{"formula": "HfZrO4", "sg": "Pc", "case": "Ti on Hf's site next to interstitial H, polar orthorhombic phase, Hf and Zr in alternate (001) planes, charge -2, spin 1/2, about C1 symmetry, nucleus: Ti with 7 O at 2.05 to 2.51 Å, part of the defect and with the most spin", "xc": "PBEsol on HSE06 geometries", "remark": "not checked against measurements", "quadrupole coupling eQVzz/h of ⁴⁷Ti [MHz]": 41.3}
{"formula": "glassy HfSiO4", "case": "reaction Si-O + H2S → Si-SH + H-O of one molecule with one Si-O bond, at one 1.65 Å bond picked as typical, with the attacked Si bonded to 4 O, and the leaving O to 1 Si and 2 Hf at angles of 95° and 127° to the bond", "xc": "PBE0-D3(BJ) on r2SCAN+rVV10 geometries", "remark": "the same calculation in r2SCAN+rVV10 missed its lab check on reaction energies; a learned potential made the glass; other bonds change too; the search is unsure in glasses with a metal; the molecule splits at another bond first", "reaction energy (from the free gas and the empty glass, negative if favourable) [eV]": 1.55}
{"formula": "Si2Cl6 adsorbed on Si-terminated PtSi(011) (b < a < c) precovered with 5.7 Cl nm⁻²", "case": "1.58 nm² cell", "xc": "optB88-vdW//rev-vdW-DF2", "remark": "the same calculation in rev-vdW-DF2 missed its lab check on clean surfaces; the surface itself rearranges", "adsorption energy (negative if bound) [eV]": -0.49, "change in adsorption energy from the clean surface (positive if weaker) [eV]": 0.18}
{"formula": "amorphous In-Zn oxide (In:Zn = 5:1)", "case": "O atom (bonded to 4 In; 3.32 Å from the defect) at an O vacancy holding one H (charge +1; as H on metal; the missing O was bonded to 3 In; nearest metals In at 2.0 Å, In at 2.0 Å, In at 2.2 Å, Zn at 3.3 Å and In at 3.6 Å)", "xc": "LAK on r2SCAN geometries", "remark": "such values missed their lab check; a learned potential made the glass", "quadrupole coupling C_Q of ¹⁷O [MHz]": 2.95}
{"formula": "zinc-blende GaP", "sg": "F-43m", "case": "Si on Ga's site next to a vacancy of P, charge 0, atom: Si with 3 P at 2.32 to 2.35 Å, part of the defect", "xc": "r2SCAN ΔSCF", "remark": "such values missed their lab check; one k-point can split like atoms by about 0.3 eV; the frozen core may make Si's shifts 10 to 20% too large", "core-level Si 2p binding-energy shift (relative to Si on Ga's site at charge +1) [eV]": -1.76, "initial-state part of the Si 2p shift (relative to Si on Ga's site at charge +1) [eV]": -1.72, "final-state (screening) part of the Si 2p shift (relative to Si on Ga's site at charge +1) [eV]": -0.04}
{"formula": "isolated Co adatom on clean β-Si3N4(0001)", "xc": "HSE06+D3(BJ)//r2SCAN+rVV10", "remark": "the same calculation in r2SCAN+rVV10 missed its lab check on metal adatoms; the adatom is metastable, as it's lower once it enters or rearranges the surface; the surface is metastable, as it has a lower form", "adsorption energy from the free atom (negative if bound) [eV]": -4.002}
{"formula": "wurtzite GaN", "sg": "P63mc", "case": "Mn on Ga's site next to a vacancy of Ga, charge -2, spin 3/2, about Cs symmetry, nucleus: Ga with 4 N at 1.94 to 1.95 Å, 3.2 Å from the atom with the most spin, mean of 2 alike, the higher in isotropic coupling's size of 2 such", "xc": "DD-PBE0 on HSE06 geometries", "remark": "may be spin-contaminated", "quadrupole coupling eQVzz/h of ⁶⁹Ga [MHz]": -3.87, "net spin on the atom (in its Voronoi cell) [electrons]": 0.012}
{"formula": "hydroxylated alpha-Al2O3 (0001) carrying 15.3 × 10¹⁴ bridging OH/cm²", "case": "band of the bend of OH bonded to two Al (the highest in wavenumber of 4 such; 4 modes per cell) at the reacting site after the step O-H* + MoF6 → O-MoF5* + HF, 1.4 nm² cell", "xc": "DFT-PBEsol", "remark": "not checked against measurements; the product may have lower forms", "infrared intensity (per cell, field normal to the surface) [km/mol]": 34}
{"formula": "bare Ta(110)", "case": "Hf atom (bonded to 3 N, H and C, and to Ta of the surface) of intact adsorbed HfCp(NMe2)3, coverage 0.81 per nm²", "xc": "r2SCAN on r2SCAN+rVV10 geometries", "remark": "partly dissociated, with a bond stretched by over 18%", "Bader charge of Hf (ground state) [e]": 1.94, "Bader charge of Hf (with the core hole, counting its charge) [e]": 1.54, "adsorbate's gain of Bader electrons with the core hole (which overstates the charge transfer)": 1.20}
{"formula": "interstitial Mo in organosilicate glass (SiCOH) with CH2 making up a quarter of the inter-silicon bridges", "case": "charge 0, mean over cells' lowest sites", "xc": "DFT (r2SCAN)", "remark": "the glass is a bond-switching model", "Bader charge of Mo [e]": 1.21}
{"formula": "non-crystalline In–Ga–Zn oxide with [In]:[Ga]:[Zn] = 1:2:1", "case": "O atom (of a hydroxyl; neighbours Ga at 1.87 Å (which has 4 O), Zn at 2.02 Å (4 O); H at 0.970 Å; 0.97 Å from the defect) at interstitial H (charge +1; as a hydroxyl; nearest metals Ga at 2.5 Å, Zn at 2.5 Å, Zn at 2.6 Å, In at 2.8 Å and Ga at 3.0 Å), 1 eV broadening, energy scale calibrated to ZnO's measured peak", "xc": "r2SCAN with a full core hole", "remark": "such values missed their lab check; a learned potential made the glass", "onset of the O K-edge absorption (where the cross-section reaches 0.25 Mb) [eV]": 533.74, "centroid of the O K-edge absorption (over 528 to 548 eV) [eV]": 539.53, "peak energy of the O K-edge absorption (1st of 2 peaks) [eV]": 536.2, "peak energy of the O K-edge absorption (2nd of 2 peaks) [eV]": 539.0}
{"formula": "clean Si(111) 2×2, adatom/rest-atom reconstructed", "case": "C atom (in CH3; bonded to 3 H, and to Si of the surface) of reacted AlMe3 (split into C2H6Al (on Si) and CH3 (on Si)), coverage 0.65 per nm²", "xc": "r2SCAN+rVV10", "remark": "the real surface's full reconstruction is left out; other products may be lower", "bond length C-H [Å]": 1.09, "bond length C-Si (to the surface) [Å]": 1.89, "height above the adsorbate-free surface's top heavy atom [Å]": 0.8}
{"formula": "InGaZnO4 (amorphous, bare surface)", "case": "N atom (in C4H12HfN2; bonded to 2 C and Hf) of the adsorbed product of the step Hf(NMe2)3* → Hf(NMe2)2* + NMe2* (earlier: Hf(NMe2)4 dissociates at its bond to NMe2), coverage 0.86 per nm²", "xc": "r2SCAN ΔSCF on r2SCAN+rVV10 geometries", "remark": "not checked against measurements; one small patch, and a learned potential made the glass; the product may have lower forms", "core-level N 1s binding-energy shift (relative to N bonded to 2 C and Hf in gaseous Hf(NMe2)4) [eV]": 0.13, "initial-state part of the N 1s shift (relative to N bonded to 2 C and Hf in gaseous Hf(NMe2)4) [eV]": 1.01, "final-state (screening) part of the N 1s shift (relative to N bonded to 2 C and Hf in gaseous Hf(NMe2)4) [eV]": -0.88}
{"formula": "non-crystalline In–Ga–Zn oxide with [In]:[Ga]:[Zn] = 2:1:1", "case": "In atom (neighbours O at 2.11, 2.18, 2.22, 2.32 and 2.50 Å; H at 1.75 Å; nearest metal In at 3.17 Å; 1.75 Å from the defect) at interstitial H (charge -1; as H on metal; nearest metals In at 1.8 Å, In at 2.1 Å, In at 2.8 Å, Ga at 3.1 Å and In at 3.2 Å)", "xc": "DFT (r2SCAN)", "remark": "such values missed their lab check, which had only other elements; a learned potential made the glass; usually not the lowest form at this charge", "quadrupole coupling C_Q of ¹¹⁵In [MHz]": -390, "field-gradient asymmetry η": 0.85}
{"formula": "gaseous SiHEt2", "case": "name: diethylhydridosilicon", "xc": "binary-encounter-Bethe (BEB) theory on G0W0 levels//ωB97X-D3(BJ)", "remark": "not checked against measurements", "electron energy at the peak of the ionization cross section [eV]": 67}
{"formula": "reaction HBr + Al(OH)2(PH2)(H2O) → PH3 + AlBr(OH)2(H2O) in aqueous solution", "case": "undissociated molecules at 1 mol/L in pure water, no explicit solvent", "xc": "LC-ωPBE-D3(BJ)/SMD//B3LYP-D4", "remark": "checked against only a few measurements", "Gibbs energy of reaction at 25 °C [kJ/mol]": -125.3}